Computed values

Task: estimate the r2SCAN result for the europium hydride EuH2 (Pnma).
Answer: formation energy per atom -0.68 eV atom⁻¹

As measured, AlN (hexagonal, P63mc) has a formation enthalpy of -318 kJ/mol (298.15 K).
Task: estimate the r2SCAN result for zinc blende AlN.
Answer: formation energy per atom -1.61 eV atom⁻¹

Task: estimate the r2SCAN result for LiMnSiO4 (P2_12_12_1).
Answer: formation energy per atom -2.55 eV atom⁻¹

When GaSb (F-43m) is measured, the formation enthalpy is -0.217 eV/atom (298 K).
Task: estimate the r²SCAN+rVV10 result for cubic GaSb.
Answer: formation energy per atom -0.21 eV atom⁻¹

Q: What does r2SCAN give for the zinc beryllium telluride Zn3BeTe4 (P-43m)?
A: The formation energy per atom is -0.53 eV atom⁻¹.

Q: What does r2SCAN give for the indium gallium phosphide In2GaP3 (Imm2)?
A: The formation energy per atom is -0.41 eV atom⁻¹.

Task: estimate the r2SCAN result for BeTe (F-43m).
Answer: formation energy per atom -0.47 eV atom⁻¹

Task: estimate the r2SCAN result for LiGaSiO4 (Imma).
Answer: formation energy per atom -2.50 eV atom⁻¹